DFT results

TASK predicts that extra H atom at an interstitial site near the amorphous HfO2/amorphous Al2O3 interface (on the a-Al2O3 side, 0.8 Å from interface 2, bonds: 1 O at charge +1, 2 Hf at charge -1) (remark: one site in one model; not converged with the cell's size; its depth differs with its charge; the same calculation in HSE06 missed its lab check) has a trap energy ET − EV for the +1/-1 transition, with respect to the a-HfO2 valence band of 2.88 eV.